DFT results

We ran r2SCAN + dilute-defect thermodynamics on tetragonal hafnium silicide Hf₂Si [I4/mcm] (off-stoichiometric, +0.2 at.% Si) (remark: this method missed its lab check on diffusion in compounds) and found that its c-axis effective activation energy for diffusion mediated by Hf vacancies at 300 °C, E_f + Em is 5.08 eV, its c-axis effective activation energy for diffusion mediated by Si vacancies at 300 °C, E_f + Em is 6.18 eV, its Arrhenius activation energy of Dc for the Hf antisite-vacancy pair at 300 °C, including defect formation and migration is 12.82 eV, its Arrhenius activation energy of Dc for the Si antisite-vacancy pair at 300 °C, including defect formation and migration is 4.32 eV, its total effective activation energy along c for diffusion by vacancy pairs (divacancies) at 300 °C, formation plus migration is 8.03 eV and its Q_eff (Si interstitial, ∥ c, 300 °C), formation plus migration is 3.36 eV.